DFT results

The band of the Si-O stretch of OH bonded to Si (mixed with the bend of OH bonded to Si; motion of the slab's own bonds; 5 modes per cell) at the reacting site before the step O-SiMe3* + ZrCl4 → O-ZrCl3* + SiMe3Cl (earlier: SiMe3(NMe2) binds at O-H and loses NMe2 as HNMe2) on hydroxylated (101) face of α-cristobalite SiO2 with 4.9 OH nm⁻² present as single silanols (1.6 nm² per periodic cell) was studied in rev-vdW-DF2 (remark: such values missed their lab check in r2SCAN+rVV10), where its harmonic band position averaged over modes with intensities as weights equals 895 1/cm.